At the r2SCAN+rVV10 level, BaCu3S3 [Pm-3n] shows a density of 5.28 g/cc, an energy relative to the most stable decomposition products of -20 meV/atom, a cohesive energy (E_coh) of 4.32 eV atom⁻¹ and a DOS at EF of 0.29 per eV per atom. According to DFT (r2SCAN), the zirconium titanium carbide ZrTi3C2 [#166] has a density of 4.98 g/cc, an energy relative to the most stable decomposition products of 30 meV/atom, a cohesive energy (E_coh) of 6.55 eV atom⁻¹ and a DOS at EF of 0.34 per eV per atom. According to DFT (r2SCAN), LaMnSi2 [Cmcm] has a density of 5.29 g/cc, an energy relative to the most stable decomposition products of -2 meV/atom, a cohesive energy (E_coh) of 4.78 eV atom⁻¹ and a DOS at EF of 0.38 per eV per atom. Experiment gives ScB2 (P6/mmm) a density of 3.67 g/cm³ (AlB2 type, 298 K). According to DFT (r2SCAN), AlB2-type ScB2 [#191] has a density of 3.67 g/cc, an energy relative to the most stable decomposition products of -465 meV/atom, a cohesive energy (E_coh) of 6.36 eV atom⁻¹ and a DOS at EF of 0.28 per eV per atom. At the DFT (r2SCAN) level, GaSiO3 [#4] shows a density of 3.25 g/cc, an energy relative to the most stable decomposition products of 111 meV/atom and a cohesive energy (E_coh) of 5.62 eV atom⁻¹. According to DFT (r2SCAN), the titanium manganese antimonide TiMnSb [#129] has a density of 6.74 g/cc, an energy relative to the most stable decomposition products of -26 meV/atom, a cohesive energy (E_coh) of 3.89 eV atom⁻¹ and a DOS at EF of 0.43 per eV per atom. Experimentally, Mg(OH)2 (P-3m1) has a density of 2.4 g/cm³ (brucite, synthetic). According to rev-vdW-DF2, brucite Mg(OH)2 [#164] has a density of 2.39 g/cc and an energy relative to the most stable decomposition products of -16 meV/atom. As measured, RbI (Fm-3m) has a density of 3.564 g/cm³ (NaCl structure, 298 K, X-ray density, X-ray diffraction) and a cohesive energy of 2.7 eV per atom. According to DFT (r2SCAN), rock-salt RbI [Fm-3m] has a density of 3.48 g/cc, an energy relative to the most stable decomposition products of -284 meV/atom and a cohesive energy (E_coh) of 2.73 eV atom⁻¹. At the DFT (r2SCAN) level, Na2Sn(BO3)2 [#148] shows a density of 3.96 g/cc, an energy relative to the most stable decomposition products of -20 meV/atom and a cohesive energy (E_coh) of 5.47 eV atom⁻¹. According to DFT (r2SCAN), intermetallic Nd2Fe15Al2 [#166] has a density of 7.16 g/cc, an energy relative to the most stable decomposition products of 102 meV/atom and a DOS at EF of 0.79 per eV per atom. According to r2SCAN+rVV10, the yttrium scandium nitride YSc2N3 [#164] has a density of 4.94 g/cc, an energy relative to the most stable decomposition products of 54 meV/atom and a cohesive energy (E_coh) of 6.66 eV atom⁻¹. According to DFT (r2SCAN), LiCr(CO3)2 [#148] has a density of 3.30 g/cc, an energy relative to the most stable decomposition products of -48 meV/atom and a cohesive energy (E_coh) of 5.61 eV atom⁻¹. At the LAK level, Sr3Zn2P4 [C2/m] shows a density of 4.06 g/cc and an energy relative to the most stable decomposition products of 22 meV/atom. At the DFT (r2SCAN) level, intermetallic MnFeAl4 [#123] (without spin polarization) shows a density of 4.77 g/cc, a cohesive energy (E_coh) of 3.87 eV atom⁻¹ and a DOS at EF of 1.206 per eV per atom. At the DFT (r2SCAN) level, Cu2SiSeS2 [#44] shows a density of 4.45 g/cc, an energy relative to the most stable decomposition products of 5 meV/atom and a cohesive energy (E_coh) of 3.97 eV atom⁻¹. At the DFT (r2SCAN) level, the strontium nickel oxide Sr4Ni3O9 [#150] shows a density of 5.57 g/cc, an energy relative to the most stable decomposition products of 2 meV/atom and a cohesive energy (E_coh) of 5.05 eV atom⁻¹.